Simulation summary

| formula | space group | system | theory | remark | work function [eV] |
|---|---|---|---|---|---|
| barium gold aluminum germanide BaAuAl2Ge | I4mm | (100) facet, 11.1 Å slab | HSE06 | - | 3.4 |
| YGeS | P4/nmm | (101) facet, 17.2 Å slab | HSE06 | - | 4.4 |
| ZrAuIn intermetallic | - | (10-10) thin film, ~12 Å thick, indexed on the ordered crystal's axes | rMS-RPBEl | - | 3.8 |
| gold indium antimonide Au3InSb2 | I4/mmm | (001) facet, 8.6 Å slab | PBEsol | - | 4.6 |
| Hf4ZrSTe9 | - | neutral Hf vacancy (site 2 of 4) in a sheet, 30-atom simulation cell | PBEsol | - | 5.0 |
| Rh4Ni5 intermetallic | I4/mmm | (100) facet, 7.7 Å slab | PBEsol | - | 4.5 |
| Ru4RhAl5 | - | (110) film, about 9 Å thick ({310} on the underlying cubic axes), with Pt for the outermost Al | PBEsol | - | 5.0 |
| RuAl8 intermetallic | I4/mmm | (110) facet, 11.9 Å slab | r2SCAN+SOC | - | 4.6 |
| Ta5W3 intermetallic | P4/mmm | (110) facet, 9.1 Å slab | PBEsol | - | 4.8 |
| HfTaS2Se2 | Cm | sheet, 1 layer | HISS | doubtful | 5.5 |
| Y2SbTe | R-3m | (11-20) surface, 4.3 Å film | PBEsol | - | 3.4 |
| Fe5Ni | C2/m | (010) surface, 7.3 Å film | HSE06 | not the ground state | 3.7 |
| Au3Ag3Al2 intermetallic | P-62m | (10-10) facet, 12.5 Å slab | LDA | - | 4.7 |
| ScPdAuAg | I-4m2 | (100) surface, 8.0 Å film | v2-sregTM | - | 4.2 |
| YAu2Al2 intermetallic | I4/mmm | (100) facet, 8.2 Å slab | HSE06 | - | 4.2 |
| hafnium zirconium nitride HfZr3N4 | P4/mmm | (110) facet, 6.8 Å slab | r2SCAN | - | 2.1 |
| nickel germanide Ni3Ge4 | C2/m | (001) facet, 14.0 Å slab | LDA | - | 4.5 |
| LaTi2Ga4 | I4/mmm | (100) surface, 13.7 Å film | r2SCAN+SOC | - | 4.4 |
| YHg3 intermetallic | P6_3/mmc | (0001) facet, 9.7 Å slab | PBEsol | - | 4.0 |
| TiIrCoGe | I-4m2 | (100) surface, 3.8 Å film | r2SCAN | - | 3.6 |
| Mo2Pd3 intermetallic | - | (001) thin film, thickness ≈ 10 Å, indexed as {100} in the underlying cubic cell | PBEsol | - | 4.4 |
| SrScSn intermetallic | P4/nmm | (100) facet, 4.8 Å slab | PBEsol | - | 2.8 |
| NiFe | P4/nmm | (100) surface, 7.3 Å film | vdW-DF-cx | - | 4.0 |
| Zr6PdIn intermetallic | I4/mmm | (100) facet, 6.6 Å slab | WC | - | 3.2 |
| barium palladium tin antimonide BaPd2SnSb | P2_1/m | (010) facet, 9.3 Å slab | PBEsol | - | 3.9 |
| Mg2Ir3Zn6 intermetallic | - | (100) thin film, ~9 Å thick, indexed on the ordered crystal's axes | LDA | - | 3.5 |
| Ti3Ga intermetallic | Pm-3m | (111) facet, 9.2 Å slab | r2SCAN+SOC | - | 4.3 |
| hafnium niobium sulfide Hf4NbS10 | C2/m | two-dimensional (2D) nanosheet, layer number N = 1 | r2SCAN+D3(BJ) | - | 5.5 |
| Nb2CuAl3 intermetallic | P6_3/mmc | (10-10) facet, 4.4 Å slab | r2SCAN | doubtful: the k-mesh, or the interpolation on it, may be too coarse | 4.2 |
| V2MoSi | Ama2 | (110) surface, 9.6 Å film | PBEsol | - | 4.2 |
| scandium indium selenide Sc3In2Se6 | C2/m | (010) facet, 17.3 Å slab | r2SCAN+SOC | - | 5.1 |
| Ti2NbSb | - | (110) film, about 10 Å thick (on the ordered crystal's own axes), with Bi for the outermost Sb | TM | - | 4.2 |